First-principles data

Task: estimate the AM05 result for CaMg3Ge8 (R-3m).
Answer: ΔEf -0.15 eV atom⁻¹

Experiment gives NbNi (phase not stated) a formation enthalpy of -45.2 kJ/mol.
Q: What does DFT (PBEsol) give for NbNi (P4/mmm)?
A: The ΔEf is -0.17 eV atom⁻¹.